Computed values

## monoclinic Ba2In2O5 (barium indium oxide) [C2/m]
WC results
average electron effective mass: 0.28 m_e

## trigonal Ba3Mg4Zn2Sb6 [P31m]
GGA-PBEsol results
remark: doubtful
average electron effective mass: 0.12 m_e

## TiS3 [Cmcm], sheet, 3 layers
HISS results
average electron effective mass: 0.55 m_e

## 4H-cadmium dibromide
rVV10 results
average electron effective mass: 0.24 m_e

## rhombohedral LaLuGa2O6 [R32]
GGA-PBEsol results
average electron effective mass: 0.42 m_e

## tetragonal MgBeSn2As4 [I-4]
mBEEF results
average electron effective mass: 0.09 m_e

## monoclinic Cs2I3Br [Cm]
mTASK results
remark: doubtful
average electron effective mass: 2.01 m_e

## orthorhombic NaLi3S4 [C222]
HSE06 results
average electron effective mass: 0.64 m_e